formula; symmetry; case; functional; remark; ΔE_sub [eV]
Ga4Te2SeS; P3m1; Sb substituting for S, 1 in 4; PBEsol; doubtful: it includes the strain energy of another functional's geometry; 1.35
HfTaS₃Se; No. 156; Y replacing Hf (YHf), 1 in 4; optB88-vdW; doubtful: it includes the strain energy of another functional's geometry; 0.18
α-LiFeO2-type lithium indium oxide; -; Mn replacing Li (MnLi), 1 in 8; PBEsol; -; 2.85
HfZrS₂Se₂; No. 164; Cl replacing Se (ClSe), 1 in 8; vdW-DF; doubtful: it includes the strain energy of another functional's geometry; -0.41
CaF2-type cobalt disilicide; -; Ni replacing Co (NiCo), 1 in 8; r2SCAN+rVV10; -; -0.25
PtPdSi; I-4m2; Cu substituting for Pd, 1 in 8; PBE; doubtful: it includes the strain energy of another functional's geometry; 1.06
CoNi₂Si₆; No. 164; Au replacing Co (AuCo), 1 in 4; PET-OMat-S (machine-learned potential); -; 2.62
WGeSi; I4mm; Bi substituting for Ge, 1 in 9; rev-vdW-DF2; doubtful: it includes the strain energy of another functional's geometry; 3.23
Sc₃In₂N₅; No. 12; Pb replacing Sc (PbSc) (site 1 of 2), 1 in 9; LDA; doubtful: it includes the strain energy of another functional's geometry; 7.15
Hf₂ZrS₂Se₄; No. 8; Br replacing S (BrS), 1 in 6; r2SCAN+D3(BJ); doubtful; 0.27
La2BiO2; I4/mmm; Nd substituting for La, 1 in 10; PBEsol; doubtful: the run may have ended in a false, metastable or unconverged electronic or spin state; 0.75
TaCrMoC₃; No. 156; N replacing C (NC) (next to 3 Cr and 3 Mo), under +1% of biaxial strain in the (0001) plane, 1 in 12; PET-OMat-S (machine-learned potential); -; -1.08
Pt₂ZnCoO₄; No. 10; N replacing O (NO) (next to 1 Co, 1 Pt and 2 Zn), 1 in 16; PBEsol; -; 2.65
MgZn₃O₄; No. 156; Fe replacing Zn (FeZn) (site 2 of 3), 1 in 12; PBEsol; -; 1.46
barium zirconate (BaZrO₃); No. 140; N replacing O (NO) (site 1 of 2), 1 in 18; SevenNet-0 (machine-learned potential); -; 5.13
MgZnTe₂; No. 115; As replacing Te (AsTe), 1 in 16; PBE+D3; doubtful: it includes the strain energy of another functional's geometry; 1.53